Calculated properties

ScNi2 (space group Fd-3m) (r2SCAN structure) was studied in LAK + Boltzmann transport with a constant mean free path (remark: not checked against measurements), where its transverse orbital magnetoresistance Δρ/ρ (averaged over three axes, with field times mean free path at 100 T nm) equals 1.3 %, its transverse orbital magnetoresistance Δρ/ρ (averaged over three axes, with field times mean free path at 1000 T nm) equals 56 %, its longitudinal orbital magnetoresistance Δρ/ρ (averaged over three axes, with field times mean free path at 100 T nm) equals 0.79 % and its longitudinal orbital magnetoresistance Δρ/ρ (averaged over three axes, with field times mean free path at 1000 T nm) equals 20 %.

Within LAK + Boltzmann transport with a constant mean free path, Rh2BaB2 (space group No. 139) (structure optimized with r2SCAN) (remark: not checked against measurements) is found to have a transverse orbital magnetoresistance Δρ/ρ (averaged over three axes, with field times mean free path at 100 T nm) of 2.6 %, a transverse orbital magnetoresistance Δρ/ρ (averaged over three axes, with field times mean free path at 1000 T nm) of 68 %, a longitudinal orbital magnetoresistance Δρ/ρ (averaged over three axes, with field times mean free path at 100 T nm) of 0.83 % and a longitudinal orbital magnetoresistance Δρ/ρ (averaged over three axes, with field times mean free path at 1000 T nm) of 11 %.

RhYB4 (space group No. 55) (crystal structure from r2SCAN, cell edges c, a, b in order of increasing length) was studied in PBEsol + Boltzmann transport with a constant mean free path (remark: not checked against measurements), where its transverse orbital magnetoresistance Δρ/ρ (averaged over three axes, with field times mean free path at 100 T nm) equals 1.4 %, its transverse orbital magnetoresistance Δρ/ρ (averaged over three axes, with field times mean free path at 1000 T nm) equals 56 %, its longitudinal orbital magnetoresistance Δρ/ρ (averaged over three axes, with field times mean free path at 100 T nm) equals 0.60 % and its longitudinal orbital magnetoresistance Δρ/ρ (averaged over three axes, with field times mean free path at 1000 T nm) equals 13 %.

T′-PdLa2O4 (structure optimized with r2SCAN) was studied in r²SCAN + Boltzmann transport with a constant mean free path (remark: not checked against measurements; it has a gap, or nearly one, in some functional, so may be no metal), where its transverse orbital magnetoresistance Δρ/ρ (averaged over three axes, with field times mean free path at 100 T nm) equals 1.4 %, its transverse orbital magnetoresistance Δρ/ρ (averaged over three axes, with field times mean free path at 1000 T nm) equals 42 %, its longitudinal orbital magnetoresistance Δρ/ρ (averaged over three axes, with field times mean free path at 100 T nm) equals 0.77 % and its longitudinal orbital magnetoresistance Δρ/ρ (averaged over three axes, with field times mean free path at 1000 T nm) equals 8.0 %.

Within r²SCAN+SOC + Boltzmann transport with a constant mean free path, Pd2As (space group No. 189) (structure optimized with r2SCAN) (remark: not checked against measurements) is found to have a transverse orbital magnetoresistance Δρ/ρ (averaged over three axes, with field times mean free path at 100 T nm) of 2.1 %, a transverse orbital magnetoresistance Δρ/ρ (averaged over three axes, with field times mean free path at 1000 T nm) of 55 %, a longitudinal orbital magnetoresistance Δρ/ρ (averaged over three axes, with field times mean free path at 100 T nm) of 0.84 % and a longitudinal orbital magnetoresistance Δρ/ρ (averaged over three axes, with field times mean free path at 1000 T nm) of 14 %.

InTiNi2 (space group No. 225) (structure optimized with r2SCAN) was studied in r²SCAN+SOC + Boltzmann transport with a constant mean free path (remark: not checked against measurements; the lattice has imaginary phonons at 295 K in one or more functionals), where its transverse orbital magnetoresistance Δρ/ρ (averaged over three axes, with field times mean free path at 100 T nm) equals 1.3 %, its transverse orbital magnetoresistance Δρ/ρ (averaged over three axes, with field times mean free path at 1000 T nm) equals 39 %, its longitudinal orbital magnetoresistance Δρ/ρ (averaged over three axes, with field times mean free path at 100 T nm) equals 0.85 % and its longitudinal orbital magnetoresistance Δρ/ρ (averaged over three axes, with field times mean free path at 1000 T nm) equals 14 %.

V2La3N6 (space group No. 139) (structure optimized with r2SCAN) was studied in r²SCAN+SOC + Boltzmann transport with a constant mean free path (remark: not checked against measurements), where its transverse orbital magnetoresistance Δρ/ρ (averaged over three axes, with field times mean free path at 100 T nm) equals 1.2 %, its transverse orbital magnetoresistance Δρ/ρ (averaged over three axes, with field times mean free path at 1000 T nm) equals 38 %, its longitudinal orbital magnetoresistance Δρ/ρ (averaged over three axes, with field times mean free path at 100 T nm) equals 0.49 % and its longitudinal orbital magnetoresistance Δρ/ρ (averaged over three axes, with field times mean free path at 1000 T nm) equals 9.3 %.

Within PBEsol + Boltzmann transport with a constant mean free path, cubic nickel diphosphide (space group No. 205) (structure optimized with r2SCAN) (remark: not checked against measurements; it has a gap, or nearly one, in some functional, so may be no metal) is found to have a transverse orbital magnetoresistance Δρ/ρ (averaged over three axes, with field times mean free path at 100 T nm) of 2.6 %, a transverse orbital magnetoresistance Δρ/ρ (averaged over three axes, with field times mean free path at 1000 T nm) of 170 %, a longitudinal orbital magnetoresistance Δρ/ρ (averaged over three axes, with field times mean free path at 100 T nm) of 0.13 % and a longitudinal orbital magnetoresistance Δρ/ρ (averaged over three axes, with field times mean free path at 1000 T nm) of 1.3 %.

Within HSE06 + Boltzmann transport with a constant mean free path, α-Pt3Nb (DFT-r2SCAN optimised structure, a0 < c0 < b0) (remark: not checked against measurements) is found to have a transverse orbital magnetoresistance Δρ/ρ (averaged over three axes, with field times mean free path at 100 T nm) of 1.3 %, a transverse orbital magnetoresistance Δρ/ρ (averaged over three axes, with field times mean free path at 1000 T nm) of 41 %, a longitudinal orbital magnetoresistance Δρ/ρ (averaged over three axes, with field times mean free path at 100 T nm) of 0.64 % and a longitudinal orbital magnetoresistance Δρ/ρ (averaged over three axes, with field times mean free path at 1000 T nm) of 14 %.

Al3Pt5 (space group No. 55) (crystal structure from r2SCAN, cell edges c, a, b in order of increasing length) was studied in HSE06 + Boltzmann transport with a constant mean free path (remark: not checked against measurements), where its transverse orbital magnetoresistance Δρ/ρ (averaged over three axes, with field times mean free path at 100 T nm) equals 1.4 %, its transverse orbital magnetoresistance Δρ/ρ (averaged over three axes, with field times mean free path at 1000 T nm) equals 38 %, its longitudinal orbital magnetoresistance Δρ/ρ (averaged over three axes, with field times mean free path at 100 T nm) equals 0.47 % and its longitudinal orbital magnetoresistance Δρ/ρ (averaged over three axes, with field times mean free path at 1000 T nm) equals 9.2 %.

CsTe2O6 (space group No. 227) (structure optimized with r2SCAN) was studied in r²SCAN + Boltzmann transport with a constant mean free path (remark: not checked against measurements; its Fermi surface is small, so slight doping could change this greatly), where its transverse orbital magnetoresistance Δρ/ρ (averaged over three axes, with field times mean free path at 100 T nm) equals 8.9 %, its transverse orbital magnetoresistance Δρ/ρ (averaged over three axes, with field times mean free path at 1000 T nm) equals 300 %, its longitudinal orbital magnetoresistance Δρ/ρ (averaged over three axes, with field times mean free path at 100 T nm) equals 1.1 % and its longitudinal orbital magnetoresistance Δρ/ρ (averaged over three axes, with field times mean free path at 1000 T nm) equals 11 %.

Within r²SCAN + Boltzmann transport with a constant mean free path, NiHfP (space group No. 62) (r2SCAN-optimized geometry with lattice parameters b < a < c) (remark: not checked against measurements) is found to have a transverse orbital magnetoresistance Δρ/ρ (averaged over three axes, with field times mean free path at 100 T nm) of 2.3 %, a transverse orbital magnetoresistance Δρ/ρ (averaged over three axes, with field times mean free path at 1000 T nm) of 52 %, a longitudinal orbital magnetoresistance Δρ/ρ (averaged over three axes, with field times mean free path at 100 T nm) of 1.4 % and a longitudinal orbital magnetoresistance Δρ/ρ (averaged over three axes, with field times mean free path at 1000 T nm) of 28 %.

Within PBEsol + Boltzmann transport with a constant mean free path, Nb3S4 (space group No. 176) (structure optimized with r2SCAN) (remark: not checked against measurements) is found to have a transverse orbital magnetoresistance Δρ/ρ (averaged over three axes, with field times mean free path at 100 T nm) of 2.4 %, a transverse orbital magnetoresistance Δρ/ρ (averaged over three axes, with field times mean free path at 1000 T nm) of 76 %, a longitudinal orbital magnetoresistance Δρ/ρ (averaged over three axes, with field times mean free path at 100 T nm) of 1.2 % and a longitudinal orbital magnetoresistance Δρ/ρ (averaged over three axes, with field times mean free path at 1000 T nm) of 29 %.

Within PBEsol + Boltzmann transport with a constant mean free path, pyrite-type PtBi2 (space group Pa-3) (r2SCAN structure) (remark: not checked against measurements; without dispersion, so weakly bound layers or chains may lie too far apart) is found to have a transverse orbital magnetoresistance Δρ/ρ (averaged over three axes, with field times mean free path at 100 T nm) of 4.6 %, a transverse orbital magnetoresistance Δρ/ρ (averaged over three axes, with field times mean free path at 1000 T nm) of 130 %, a longitudinal orbital magnetoresistance Δρ/ρ (averaged over three axes, with field times mean free path at 100 T nm) of 2.0 % and a longitudinal orbital magnetoresistance Δρ/ρ (averaged over three axes, with field times mean free path at 1000 T nm) of 30 %.

Ru2SrGe2 (space group No. 139) (structure optimized with r2SCAN) was studied in HSE06 + Boltzmann transport with a constant mean free path (remark: not checked against measurements), where its transverse orbital magnetoresistance Δρ/ρ (averaged over three axes, with field times mean free path at 100 T nm) equals 1.0 %, its transverse orbital magnetoresistance Δρ/ρ (averaged over three axes, with field times mean free path at 1000 T nm) equals 36 %, its longitudinal orbital magnetoresistance Δρ/ρ (averaged over three axes, with field times mean free path at 100 T nm) equals 0.11 % and its longitudinal orbital magnetoresistance Δρ/ρ (averaged over three axes, with field times mean free path at 1000 T nm) equals 3.1 %.

Within LAK + Boltzmann transport with a constant mean free path, CdPdLa (space group No. 189) (structure optimized with r2SCAN) (remark: not checked against measurements) is found to have a transverse orbital magnetoresistance Δρ/ρ (averaged over three axes, with field times mean free path at 100 T nm) of 3.1 %, a transverse orbital magnetoresistance Δρ/ρ (averaged over three axes, with field times mean free path at 1000 T nm) of 69 %, a longitudinal orbital magnetoresistance Δρ/ρ (averaged over three axes, with field times mean free path at 100 T nm) of 1.5 % and a longitudinal orbital magnetoresistance Δρ/ρ (averaged over three axes, with field times mean free path at 1000 T nm) of 28 %.